DFT results

Within PBEsol, Pb2ZrSnO6 (space group Pmm2) (remark: doubtful) is found to have a harmonic average of the effective mass of holes over crystal directions of 1.020 m0.
Al3SbAs2 (space group I-4m2) was studied in PBE+D3(BJ), where its bulk modulus B0 equals 66 GPa.
Within PET-OMAD-S (machine-learned potential), BaPb2Zr3O9 (space group Amm2) (uniaxial strain ∥ [100]: +1%) is found to have a V/N of 14.6 Å3/atom.
MgCdZn8O10 (space group P3m1) was studied in MACE-MPA-0 (machine-learned potential) (remark: without LO-TO splitting), where its highest Γ-point phonon frequency equals 563 cm-1.
Within PBEsol, TaNb2Si3C6 (space group P3m1) is found to have a V/N of 12.1 Å3/atom.
Nb2Mo2CP3 (space group P3m1) was studied in vdW-DF, where its V/N equals 14.7 Å3/atom.
Within PBE, Na3WN3 (space group Cc) (+1% (010) biaxial strain) is found to have a calculated VBM–CBM gap of 1.76 eV.
Within WC, PtInSn (space group I-4m2) is found to have an electronic density of states near the Fermi level (within about 0.4 eV) of 0.322 states/eV per atom.
rock-salt SnS (space group Fm-3m) was studied in LDA (remark: without LO-TO splitting), where its highest Γ-point phonon frequency equals 55 cm-1.
Within LDA, ZrSiC2 (space group P6_3mc) (+1.5% (0001) biaxial strain) is found to have an average electron effective mass of 0.51 m0.
K2VCS (space group P-6m2) was studied in SevenNet-0 (machine-learned potential), where its V/N equals 23.2 Å3/atom.
HfZrTi2O8 (space group Cm) (uniaxial strain ∥ [010]: -3%) was studied in PBEsol, where its V/N equals 13.0 Å3/atom.